Simulation summary

With PET-OMAD-S (machine-learned potential), we obtain for ordered Si0.25Ge0.75 (P3m1) a volume per atom of 22.0 A^3/atom. Calculations on Fe1 Li2 O3 (Cmc21) ((100) plane strained biaxially by +1%) with PBEsol0 (remark: doubtful: the step to a band edge, which was taken from another method's bands, may not hold here) yield a calculated smallest valence-to-conduction band gap at the same k-point of 3.059 eV. With optB88-vdW, we obtain for ZrW3Si2Ge2 (Pmm2) a density of electronic states g(E) within roughly 0.2 eV on either side of the Fermi level of 0.453 states/eV per atom. With PBE+D3(BJ), we obtain for Se1 Te1 Ti1 (P-3m1) (under biaxial strain of +2% in the (0001) plane, other dimensions fixed) a mean NN distance of 2.641 Å, a minimum first-shell distance around Te of 2.813 Å and a maximum distance from Te to its first-shell neighbors of 2.813 Å. Calculations on Cl1 P1 Rb4 (P-6m2) with PET-MAD-S 1.6 (machine-learned potential) yield a stiffness matrix element C44 of 7.81 GPa and a Poisson's ratio from the Hill-averaged bulk and shear moduli of 0.353. With GGA-PBEsol, we obtain for ordered K1.5Na1.5Cu3As2 (Cm) a formation enthalpy of -0.25 eV/atom. With GGA-PBEsol, we obtain for ordered CdS0.5Te0.5 (R3m) a bulk modulus K of 49 GPa. Calculations on Au1 F4 Sc1 (R-3m) with revPBE yield a formation enthalpy of -2.47 eV/atom.